DFT results

formula	symmetry	system	method	remark	isotropic ⁷³Ge hyperfine coupling a [MHz]	axial ⁷³Ge hyperfine coupling b (A∥ = a + 2b) [MHz]
cubic Y2O3	Ia-3	Ge on Y's site next to Ge on Y's site, charge -1, spin 1/2, on the Y site with 6 O at a mean 2.28 Å and the Y site with 6 O at a mean 2.28 Å, about C1 symmetry, nucleus: Ge with 3 O at 1.92 to 2.03 Å, part of the defect, 3.73 Å from the atom with the most spin	DD-PBE0 on HSE06 geometries	this charge is never the stable one; the isotropic part lacks core polarization	-0.71	-0.10
diamond-cubic Ge	Fd-3m	carbon-vacancy complex (V_Ge–C_Ge), at the measured lattice, charge -1, spin 1/2, about Cs symmetry, nucleus: Ge with 4 Ge at 2.44 to 2.46 Å, 5.8 Å from the atom with the most spin, mean of 2 alike	DD-PBE0 on HSE06 geometries	sensitive to the k-mesh; the isotropic part lacks core polarization	-2.19	-0.99
α-quartz GeO2	P3121	complex formed by germanium-site hafnium and germanium-site hafnium (Hf_Ge–Hf_Ge), charge +1, spin 1/2, about C1 symmetry, nucleus: Ge with 4 O at 1.73 to 1.74 Å, 3.36 Å from the atom with the most spin	HSE	a lower, rearranged state exists; the isotropic part lacks core polarization	0.65	-0.07
zincblende SiGe	-	silicon-site chromium (Cr_Si), an ordered alloy, charge 0, spin 1, about Td symmetry, nucleus: Ge with 4 Si at 2.40 Å, 6.05 Å from the atom with the most spin, mean of 12 alike	PBEsol on HSE06 geometries	may be spin-contaminated; the isotropic part lacks core polarization	0.74	0.33
baddeleyite (ZrO2)	-	complex formed by zirconium-site germanium and oxygen-site chlorine (Ge_Zr–Cl_O), charge 0, spin 1/2, on the O site with 3 Zr at a mean 2.09 Å, about C1 symmetry, nucleus: Ge with 4 O at 1.82 to 2.16 Å and 1 Cl at 2.43 Å, part of the defect and with the most spin	DD-PBE0 on HSE06 geometries	this charge is never the stable one; the isotropic part lacks core polarization	-1115	-11.3
wurtzite GaN	P63mc	Fe on Ga's site next to Ge on Ga's site, charge 0, spin 2, about C1 symmetry, nucleus: Ge with 4 N at 1.83 to 1.89 Å, part of the defect, 3.22 Å from the atom with the most spin	r2SCAN on HSE06 geometries	the isotropic part lacks core polarization	1.25	-0.07
hexagonal La2O3	-	complex formed by lanthanum-site germanium and lanthanum-site germanium (Ge_La–Ge_La), charge +1, spin 1/2, about C1 symmetry, nucleus: Ge with 4 O at 1.75 to 1.79 Å, part of the defect, 3.76 Å from the atom with the most spin	PBEsol on HSE06 geometries	this charge is never the stable one; the isotropic part lacks core polarization	-1.02	-0.15
2H-AlN	-	complex formed by nitrogen-site oxygen and aluminum-site germanium (O_N–Ge_Al), charge -1, spin 1/2, about C1 symmetry, nucleus: Ge with 2 N at 1.98 to 2.02 Å, part of the defect and with the most spin	PBEsol on HSE06 geometries	this charge is never the stable one; the isotropic part lacks core polarization	-2.00	-17.8
α-Al2O3	R-3c	Ge on Al's site next to Ge on Al's site, charge -1, spin 1/2, about C1 symmetry, nucleus: Ge with 6 O at 1.90 to 2.14 Å, part of the defect and with the most spin	PBEsol on HSE06 geometries	this charge is never the stable one; the isotropic part lacks core polarization	-1373	-2.25